compound; symmetry; functional; net spin moment [μB per atom]
Gd(SeO3)Cl; Pnma; DFT (r2SCAN); 0.00
Zn2FeSbO6; R3; r²SCAN+U; 0.00
ZnNi9O10; P-1; r²SCAN+U; 0.00
Mg2Ni2Ta2O9; P-3c1; r²SCAN+U; 0.00
SrLaCuGaO5; Cm; DFT (r2SCAN); 0.00
orthorhombic perovskite BaPuO3; -; DFT (r2SCAN); 0.80
La2MnTiS6; P21/c; DFT (r2SCAN); 0.00
BaMnPF; P4/nmm; DFT (r2SCAN); 0.00